Computed values

| Formula | Symmetry | Theory | Result |
|---|---|---|---|
| CaFeB₄ | Pbam | DFT-r2SCAN | mean Bader basin volume (Ca) 10.5 Å³; mean Bader basin volume (Fe) 9.8 Å³; mean Bader basin volume (B) 9.0 Å³ |
| LaGa4 | I4/mmm | DFT-r2SCAN | mean Bader basin volume (La) 23.4 Å³; mean Bader basin volume (Ga) 19.7 Å³ |
| Hf2ZrNb | P4/mmm | DFT-r2SCAN | mean Bader basin volume (Hf) 20.8 Å³; mean Bader basin volume (Zr) 21.5 Å³; mean Bader basin volume (Nb) 22.7 Å³ |
| La₈AuZn₂ | C2/m | DFT-r2SCAN | mean Bader basin volume (La) 30.6 Å³; mean Bader basin volume (Au) 36.7 Å³; mean Bader basin volume (Zn) 31.3 Å³ |
| CoFeP4O12 | C2/c | r²SCAN+U | mean Bader basin volume (Co) 9.0 Å³; mean Bader basin volume (Fe) 9.7 Å³; mean Bader basin volume (P) 2.8 Å³; mean Bader basin volume (O) 15.5 Å³ |
| Na₃Y₂PaSe₆ | C2/m | r²SCAN+rVV10 | mean Bader basin volume (Na) 9.4 Å³; mean Bader basin volume (Y) 15.5 Å³; mean Bader basin volume (Pa) 22.0 Å³; mean Bader basin volume (Se) 37.2 Å³ |
| BiPaMoO6 | P-31c | DFT-r2SCAN | mean Bader basin volume (Bi) 18.5 Å³; mean Bader basin volume (Pa) 16.1 Å³; mean Bader basin volume (Mo) 10.5 Å³; mean Bader basin volume (O) 14.4 Å³ |
| Ag₂CuGaF₆ | P2₁/c | DFT-r2SCAN | mean Bader basin volume (Ag) 18.4 Å³; mean Bader basin volume (Cu) 11.4 Å³; mean Bader basin volume (Ga) 6.5 Å³; mean Bader basin volume (F) 12.0 Å³ |